Calculated properties

With DFT-r2SCAN, we obtain for Tl$_{3}$SbO$_{4}$ [P6$_{3}$, no. 173] a CBM effective mass of 0.50 m0.
With r2SCAN+rVV10, we obtain for KInTe$_{2}$ [I4/mcm, no. 140] a computed Kane parameter E$_{p}$ for the transition across the lowest direct bandgap of 0.00 eV.
Calculations on Rb$_{6}$Cd$_{8}$O$_{11}$ [C2/c, no. 15] with DFT-r2SCAN yield a volume per atom of 19.6 Å³ per atom.
With DFT-r2SCAN, we obtain for Ba$_{2}$AgPH$_{2}$ [P6$_{3}$/mmc, no. 194] a volume per atom of 23.6 Å³ per atom.
Calculations on Ta$_{3}$NbC$_{4}$ [R$\bar{3}$m, no. 166] with DFT-PBEsol yield a minimum eigenvalue of the electron-phonon resistivity tensor ρ$_{e}$-ph at room temperature of 17.08 micro-ohm cm, a resistivity anisotropy ρ$_{max}$/ρ$_{min}$ of 1.08 and a resistivity of a square wire of width 8 nm at room temperature of 26.4 micro-ohm cm.
With DFT-r2SCAN, we obtain for AgAuF$_{4}$ (silver tetrafluoroaurate) [C2/m, no. 12] a pressure coefficient of the mean refractive index of 47.91 10⁻³ per GPa, a highest photoelastic stress coefficient of 156.08 per TPa, a maximum acousto-optic figure of merit M$_{2}$ for longitudinal waves of 475.72 10⁻¹⁵ s³/kg and a Brillouin figure (n⁷p²/ρv)_max of 6503.4 10⁻⁹ m² s/kg.
Calculations on rhombohedral gallium fluoride with DFT-r2SCAN yield a modulus of rigidity (G) of 51 GPa and a Young's modulus E of 109 GPa.
Calculations on KSbS$_{2}$ [C2/c, no. 15] with DFT-r2SCAN yield an electron effective mass for density of states calculations of 1.455 m0, an effective electron mass m$_{n}$* in the direction of lowest mass of 0.447 m0, an effective electron mass m$_{n}$* in the direction of largest mass of 4.108 m0, a CB to CB+1 separation ΔE at the CBM k-point of 0.12 eV, a DOS effective mass m$_{d}$* for holes of 1.12 m0 and a smallest principal effective mass of holes of 0.807 m0.
Calculations on Zn$_{2}$GeSe$_{4}$ [I$\bar{4}$2m, no. 121] with optB86b-vdW yield a volume per atom of 24.3 Å³ per atom.
With DFT-r2SCAN, we obtain for ScHf$_{2}$Si$_{2}$ [P4/mbm, no. 127] a v$_{F}$ of 2.90 10⁵ m/s.
With DFT-r2SCAN, we obtain for Li$_{6}$SrCa$_{2}$O$_{6}$ [R$\bar{3}$, no. 148] a Fröhlich electron–LO-phonon coupling constant α for the conduction band of 2.99, a large electron polaron binding energy of 224.8 meV, a hole Fröhlich coupling constant α of 4.27, a large hole polaron binding energy of 327.4 meV, an electronic dielectric constant used for the polaron calculation of 3.15 and a total (electronic + ionic) dielectric constant used for polaron modeling of 11.0.
With DFT-r2SCAN, we obtain for PON (phosphorus oxynitride) [Pmmn, no. 59] a computed electronic band gap of 3.37 eV.